Q: What does r²SCAN molecular dynamics give for the recoil ejection of S from the surface of clean Cu(110) surface after addition of 8.4 S/nm² (kick along the outward normal to the S atom, which has 4 S-Cu bonds to the surface and is outermost, 0.72 nm² cell at 0 K, one trajectory after a recoil of 6.292 eV)?
A: The magnetic moment from the spin density inside the S's atomic spheres at a simulation time of 96.49 fs is 0.93 Bohr magnetons and the magnetic moment from the spin density inside the S's atomic spheres at a simulation time of 133.91 fs is 1.02 Bohr magnetons.

Q: What does r²SCAN molecular dynamics give for the recoil ejection of S from the surface of reconstructed clean m-HfO2(001) surface, subsequently with S substituted for O at 2.8 nm⁻² (kick along the outward normal to the S atom, which has 2 S-Hf bonds to the surface and is outermost, 1.06 nm² cell at 0 K, one trajectory after a recoil of 8.662 eV)?
A: The magnetic moment from the spin density inside the S's atomic spheres at a simulation time of 7.59 fs is 0.00 Bohr magnetons, the magnetic moment from the spin density inside the S's atomic spheres at a simulation time of 15.97 fs is 0.00 Bohr magnetons, the magnetic moment from the spin density inside the S's atomic spheres at a simulation time of 24.22 fs is 0.00 Bohr magnetons, the magnetic moment from the spin density inside the S's atomic spheres at a simulation time of 36.74 fs is 0.41 Bohr magnetons, the magnetic moment from the spin density inside the S's atomic spheres at a simulation time of 53.17 fs is 0.80 Bohr magnetons and the magnetic moment from the spin density inside the S's atomic spheres at a simulation time of 71.17 fs is 0.88 Bohr magnetons.